Computed values

We ran r2SCAN on Zn2LaBiO6 (zinc lanthanum bismuth oxide) (R-3) and found that its average volume per atom is 14.3 Å3/atom. We ran r2SCAN on AgNa5As2S8 (Pm) and found that its shortest bond length from Na to its first coordination sphere is 2.676 Å and its longest Na–neighbour distance in the first coordination sphere is 2.797 Å. We ran MACE-MPA-0+D3(BJ) (machine-learned potential) on Ca2BiTaO6 (C2/m) and found that its formation energy from the elements is -2.77 eV atom⁻¹. We ran LDA on Mg2SnS4 (magnesium tin sulfide) (I-42m) (biaxially strained by +3.6% in the (100) plane) and found that its E_strained − E_unstrained is 5.715 meV/atom and its mean in-plane stress σ_∥ (positive = tensile) is 0.983 GPa. We ran PET-OMat-S (machine-learned potential) on Pd2Pt2Si (palladium platinum silicide) (Cmmm) and found that its formation energy from the elements is -0.46 eV atom⁻¹. We ran PET-MAD-S 1.6 (machine-learned potential) on In3B3PSb5 (Pmm2) and found that its formation energy from the elements is 0.63 eV atom⁻¹. We ran r²SCAN+D3(BJ) on C6H16Cu2N2O12 (P-1) (P = 0.5 GPa) (remark: without LO-TO splitting) and found that its highest optical phonon frequency at Γ is 3538 cm^-1. We ran PET-OMat-S (machine-learned potential) on YAgAl intermetallic (Pnma) and found that its average volume per atom is 21.6 Å3/atom.